Computed values

Formula	Case	Functional	Remark	Result
low-cristobalite SiO2(101) with 4.9 single silanol groups per square nanometre	reaction O-AlMe(OiPr)* + H2O → O-Al(OH)(OiPr)* + CH4 (co-reactant's ligand exchange; following O-H* + AlMe2(OiPr) → O-AlMe(OiPr)* + CH4; the grafted Al is bonded to one O and one OH of the surface), in-plane supercell area 1.63 nm²	rev-vdW-DF2//r2SCAN+rVV10	r2SCAN+rVV10 missed its lab check on barriers; a lower path may exist	surface reaction barrier from the adsorbed reactant, E_act 1.23 eV; ΔETS with reactants at infinite separation as reference 0.38 eV; backward barrier from the adsorbed products 1.92 eV
fluorinated α-phase Al2O3(0001) with 10.2 F per square nanometre	ligand transfer F* + SiCl4 → Cl* + SiFCl3, which hands Cl to a top Al atom (originally bonded to 2 O and 2 F), 1.37 nm² slab cell	RPBE//r2SCAN+rVV10	r2SCAN+rVV10 missed its lab check on barriers; the starting site has a lower form	forward activation barrier starting from the adsorbed reactant 0.69 eV; saddle-point energy relative to the separated reactants 1.15 eV; backward barrier from the adsorbed product state 1.03 eV; effective barrier including desorption, defined as the largest rise from any state to a later state 1.15 eV
H/Ge(110) surface, H-covered everywhere but the reaction site	reaction SiH3CH3(g) → SiH2CH3* + H* (dissociative adsorption) at two bonded surface atoms (bare Ge and bare Ge), in-plane supercell area 1.36 nm²	r2SCAN+rVV10	this method missed its lab check on barriers	surface reaction barrier from the adsorbed reactant, E_act 0.72 eV; ΔETS with reactants at infinite separation as reference 0.31 eV; Ea,rev 1.98 eV; energetic span of the reaction path (largest rise from any state to a later one) 0.72 eV
amorphous HfO2 with 6.7 F/nm²	ligand transfer F* + HCOOH → HCOO* + HF, which hands HCOO to a top Hf atom (originally bonded to 5 F and 1 O), 1.19 nm² slab cell	RPBE//r2SCAN+rVV10	r2SCAN+rVV10 missed its lab check on barriers; a lower path may exist; one patch of a glass that a learned potential made; the barrier may be largely the molecule's release from another site; the surface is metastable, as it has a lower form	forward activation barrier starting from the adsorbed reactant 1.18 eV; saddle-point energy relative to the separated reactants 0.43 eV; backward barrier from the adsorbed product state 0.33 eV; effective barrier including desorption, defined as the largest rise from any state to a later state 1.18 eV